DFT results

* MgTaIr2 (I4/mmm): r²SCAN calculated density 15.91 g/cc, E_compound − E_competing phases -27 meV/atom, atomisation energy per atom 6.66 eV/atom, total density of states (TDOS) at E_F 0.22 per eV per atom
* Ag1 As2 In3 Te2 (Fmm2): r2SCANh calculated minimum direct band gap 0.66 eV, calculated density 5.73 g/cc, E_compound − E_competing phases 50 meV/atom
* La2 O5 S2 Zr2 (I4/mmm), wavelength: 589: HSE06 with independent particles, at long wavelengths static refractive index (HSE06, independent-particle approximation) 2.14, static birefringence Δn (HSE06, IPA) 0.005
* Sc6 Se5 (C2/m): r²SCAN calculated density 4.72 g/cc, E_compound − E_competing phases 58 meV/atom, atomisation energy per atom 4.96 eV/atom, total density of states (TDOS) at E_F 0.56 per eV per atom